Simulation summary

1. cubic Cr2 Ru1 V1 in F-43m: r2SCAN mean Bader basin volume (V) 10.2 Å³, mean Bader basin volume (Cr) 11.8 Å³, mean Bader basin volume (Ru) 19.3 Å³
2. triclinic Cu2 Ir2 Zn3 in P-1: r2SCAN mean Bader basin volume (Ir) 18.1 Å³, mean Bader basin volume (Cu) 11.6 Å³, mean Bader basin volume (Zn) 11.0 Å³
3. Cu13CrGe3S16 colusite: r2SCAN mean Bader basin volume (Cu) 13.2 Å³, mean Bader basin volume (Cr) 9.6 Å³, mean Bader basin volume (Ge) 13.1 Å³, mean Bader basin volume (S) 22.4 Å³
4. cubic Cu2 Hf1 Sc1 in Fm-3m: r2SCAN mean Bader basin volume (Sc) 10.9 Å³, mean Bader basin volume (Hf) 16.1 Å³, mean Bader basin volume (Cu) 20.1 Å³
5. CuInSnSe4 in I-4: r²SCAN+rVV10 mean Bader basin volume (Cu) 15.4 Å³, mean Bader basin volume (In) 20.8 Å³, mean Bader basin volume (Sn) 21.4 Å³, mean Bader basin volume (Se) 31.7 Å³
6. triclinic VO(SO4)·6H2O in P-1: r²SCAN+U+rVV10 mean Bader basin volume (V) 7.3 Å³, mean Bader basin volume (H) 1.6 Å³, mean Bader basin volume (S) 3.6 Å³, mean Bader basin volume (O) 16.9 Å³
7. monoclinic S4 Si1 Yb2 in P2_1/m: r2SCAN mean Bader basin volume (Yb) 16.4 Å³, mean Bader basin volume (Si) 5.4 Å³, mean Bader basin volume (S) 28.2 Å³
8. CaLaZn3 in Cmcm: r2SCAN mean Bader basin volume (Ca) 16.7 Å³, mean Bader basin volume (La) 24.2 Å³, mean Bader basin volume (Zn) 26.7 Å³
9. hexagonal Co3 Ge1 U2 in P6_3/mmc: r2SCAN mean Bader basin volume (U) 18.2 Å³, mean Bader basin volume (Co) 12.2 Å³, mean Bader basin volume (Ge) 14.2 Å³
10. tetragonal Ir5 Nb4 Ta1 in P4/mmm: r2SCAN mean Bader basin volume (Ta) 12.6 Å³, mean Bader basin volume (Nb) 12.7 Å³, mean Bader basin volume (Ir) 19.0 Å³
11. VCrIrPt in Pmmm: r2SCAN mean Bader basin volume (V) 9.3 Å³, mean Bader basin volume (Cr) 9.8 Å³, mean Bader basin volume (Ir) 18.2 Å³, mean Bader basin volume (Pt) 18.3 Å³
12. tetragonal Se4 Ti5 in I4/m: r2SCAN mean Bader basin volume (Ti) 11.8 Å³, mean Bader basin volume (Se) 26.7 Å³
13. tetragonal Ba2 Cu2 O11 Tb2 Ti2 in P4/mmm: r²SCAN+U mean Bader basin volume (Ba) 21.7 Å³, mean Bader basin volume (Tb) 13.6 Å³, mean Bader basin volume (Cu) 9.7 Å³, mean Bader basin volume (Ti) 6.5 Å³, mean Bader basin volume (O) 12.1 Å³
14. orthorhombic Cl4 O1 Rb2 Se1 in Cmcm: r²SCAN+rVV10 mean Bader basin volume (Rb) 27.1 Å³, mean Bader basin volume (O) 18.6 Å³, mean Bader basin volume (Se) 15.5 Å³, mean Bader basin volume (Cl) 31.8 Å³
15. Au3Zn in I41/acd: r2SCAN mean Bader basin volume (Au) 18.4 Å³, mean Bader basin volume (Zn) 11.2 Å³
16. tetragonal Ir5 Mn1 Ru2 in I4/mmm: r2SCAN mean Bader basin volume (Mn) 9.1 Å³, mean Bader basin volume (Ru) 12.6 Å³, mean Bader basin volume (Ir) 15.4 Å³
17. triclinic (C4H6O6)(C4H4N2) in P1: r²SCAN+rVV10 mean Bader basin volume (C) 7.5 Å³, mean Bader basin volume (H) 4.1 Å³, mean Bader basin volume (O) 16.3 Å³, mean Bader basin volume (N) 14.3 Å³
18. monoclinic Nb1 Sc1 Si2 in P2/c: r2SCAN mean Bader basin volume (Sc) 10.8 Å³, mean Bader basin volume (Nb) 16.3 Å³, mean Bader basin volume (Si) 19.1 Å³
19. orthorhombic Rh2 Sn1 Zr1 in Pmmn: r2SCAN mean Bader basin volume (Rh) 18.8 Å³, mean Bader basin volume (Zr) 12.8 Å³, mean Bader basin volume (Sn) 17.6 Å³
20. CaYPt2Ga4 in Amm2: r2SCAN mean Bader basin volume (Ca) 12.9 Å³, mean Bader basin volume (Y) 15.4 Å³, mean Bader basin volume (Pt) 25.3 Å³, mean Bader basin volume (Ga) 17.4 Å³
21. tetragonal Ag4 Pd5 Pt1 in P4/mmm: r2SCAN mean Bader basin volume (Pd) 15.9 Å³, mean Bader basin volume (Pt) 16.4 Å³, mean Bader basin volume (Ag) 15.5 Å³
22. rhombohedral Li4 Pu3 S8 Zr1 in R-3m: r2SCAN mean Bader basin volume (Li) 4.0 Å³, mean Bader basin volume (Pu) 20.1 Å³, mean Bader basin volume (Zr) 13.2 Å³, mean Bader basin volume (S) 30.0 Å³
23. tetragonal Au1 Br2 Cl1 Rb1 in I4/mmm: r²SCAN+rVV10 mean Bader basin volume (Rb) 31.1 Å³, mean Bader basin volume (Au) 20.4 Å³, mean Bader basin volume (Br) 35.5 Å³, mean Bader basin volume (Cl) 32.0 Å³
24. monoclinic K2 Pa1 Te4 Tl1 in P2/m: r²SCAN+rVV10 mean Bader basin volume (K) 23.2 Å³, mean Bader basin volume (Tl) 31.5 Å³, mean Bader basin volume (Pa) 22.9 Å³, mean Bader basin volume (Te) 49.8 Å³